DFT results

Compound, Symmetry, System, Functional, Remark, Result, experiment
a free-standing (211) film of 5 cation layers cut from antipolar orthorhombic (Pbca) Hf0.5Zr0.5O2, -, "indexed on a 10.0 × 5.2 × 5.1 Å cell, Hf and Zr in alternate planes, with 3 HF taken up on each face per 90 Å² cell", PBEsol on r2SCAN+rVV10 geometries, not checked against measurements, "E_surf (mean of both faces, relative to the crystal and free HF at 0 K) 0.23 J/m^2; E − E_ref (ref.: bulk monoclinic P21/c with isolated HF at 0 K) 105.2 meV per cation; total energy of the corresponding bulk phase relative to the bulk m-phase (P21/c) 40.9 meV per cation; total-energy change on adsorption per HF added to the pristine slab (negative if stabilizing) -1.906 eV", -
isolated slab with 4 metal-atom layers built from bulk P42/nmc ZrO2 in the (001) orientation, -, "Miller indices referred to a 3.6 × 3.6 × 5.2 Å cell, 2 H2O adsorbed per 26 Å² surface cell on each side", HSE06 on r2SCAN+rVV10 geometries, the same calculation in r2SCAN+rVV10 missed its lab check; it may have no barrier to the lower form; only metastable, "E_surf (mean of both faces, relative to the crystal and free H2O at 0 K) 0.17 J/m^2; total-energy change on adsorption per H2O added to the pristine slab (negative if stabilizing) -0.876 eV", -
titanium(III) nitride (TiN), Fm-3m, "(2 2 3) surface plane, unreconstructed Ti-ended (111) vicinal, 2nd-lowest-energy edge termination (PBEsol, midway μ), minimum coordination 3 on Ti, off-stoichiometry of +0.33 N per step period relative to bulk and terraces", LDA on rescaled PBEsol geometries, not checked against measurements, E_surf (chemical potentials midway between the pure elements' limits) 3.98 J/m^2, -
6-cation-layer (01-11) free-standing slab of La2O3 in the hexagonal P-3m1 phase, -, "peroxide-capped faces, 2 added O per face per 55 Å² cell, 2×1 periodicity, orientation indexed to a = 3.9 Å, b = 3.9 Å, c = 6.1 Å", r2SCAN on r2SCAN+rVV10 geometries, not checked against measurements, "E_surf (mean of both faces, relative to the crystal and free O2 at 0 K) 0.55 J/m^2; ΔE vs. bulk hexagonal (P-3m1) plus isolated O2 at 0 K 155.1 meV per cation; ΔE per O added as peroxide (from bare film + O2, ΔE < 0 favourable) -0.353 eV; magnitude of the vacuum-level step across the film 0.00 eV", -
a free-standing (110) film of 8 cation layers cut from polar orthorhombic (Pca21) HfO2, -, "polar axis c, at +3% biaxial strain, bare", one-shot HSE06 on r2SCAN+rVV10 orbitals and geometries, not checked against measurements; it may have no barrier to the lower form; only metastable, "E_surf (mean of both faces, relative to the equally strained crystal) 1.52 J/m^2; energy difference ΔE relative to the undeformed monoclinic (P21/c) bulk crystal 601.5 meV per cation", -
a free-standing (10-10) film of 6 cation layers cut from wurtzite (P63mc) GaN, -, "2×1 cell, bare", r2SCAN on r2SCAN+rVV10 geometries, not checked against measurements, E_surf (mean of both faces) 1.88 J/m^2; total energy with respect to the bulk wurtzite structure (space group P63mc) 322.3 meV per cation; magnitude of the vacuum-level step across the film 0.00 eV, -
Co, Fm-3m, "(112) surface, unreconstructed, vicinal to (111)", r2SCAN+rVV10 on rescaled PBEsol geometries, not checked against measurements, E_surf 2.99 J/m^2, "Co (Fm-3m): mean surface energy = 2.282 J/m² (high temperature, near melting point)"
free-standing (101)-cut membrane of rutile-structured GeO2 (P42/mnm) comprising 6 cationic layers, -, "2 by 1 cell, each surface having taken up 6 H2O for every 46 Å²", PBEsol on r2SCAN+rVV10 geometries, the same calculation in r2SCAN+rVV10 missed its lab check, "E_surf (mean of both faces, relative to the crystal and free H2O at 0 K) -1.01 J/m^2; total-energy change on adsorption per H2O added to the pristine slab (negative if stabilizing) -1.264 eV", -
tungsten silicide (WSi2), -, "(3 2 0) surface plane, (110) vicinal, C11b, non-reconstructed", RPBE on rescaled PBEsol geometries, not checked against measurements, E_surf 2.24 J/m^2, -
unsupported 8-cation-layer slab model of the (110) surface of cubic fluorite CeO2 (Fm-3m), -, "+2% in-plane biaxial strain, unpassivated", PBEsol on r2SCAN+rVV10 geometries, not checked against measurements, "E_surf (mean of both faces, relative to the equally strained crystal) 1.16 J/m^2; energy relative to the bulk cubic (fluorite, Fm-3m) phase without strain 432.0 meV per cation; energy of the equally strained crystal that it was cut from relative to the bulk cubic (fluorite, Fm-3m) phase without strain 41.0 meV per cation; magnitude of the vacuum-level step across the film 0.00 eV", -
a free-standing (001) film of 6 cation layers cut from brookite (Pbca) TiO2, -, "indexed on a 9.2 × 5.4 × 5.1 Å cell, with 1 × (3 O replaced by 2 N) on each face per 50 Å² cell", one-shot HSE06 on r2SCAN+rVV10 orbitals and geometries, not checked against measurements, "E_surf (mean of both faces, relative to the crystal and free NH3 and H2O at 0 K) 2.28 J/m^2; ΔE per 3 O → 2 N substitution (vs. bare film, NH3 in, H2O out, negative if favorable) 4.165 eV; shift in bulk-based ionization potential from the bare-slab value (averaged over both surfaces) -0.07 eV", -
wolfram (W), Im-3m, "(3 1 2) surface plane, non-reconstructed, misoriented from the (211) plane", RPBE on rescaled PBEsol geometries, not checked against measurements, E_surf 3.36 J/m^2, W (Im-3m): mean surface energy = 2.9 J/m² (crystal-vapor)
"freestanding (10-10)-oriented α-Ga2O3 (corundum structure, R-3c) film 13 cation layers thick", -, "pristine surface, indexed using lattice parameters 5.0, 5.0 and 13.4 Å", r2SCAN+rVV10, not checked against measurements, E_surf (mean of both faces) 2.03 J/m^2; excess energy over the bulk β (C2/m) phase 325.9 meV per cation; ΔE of the parent bulk vs. β (C2/m) -1.3 meV per cation; magnitude of the vacuum-level step across the film 0.00 eV, -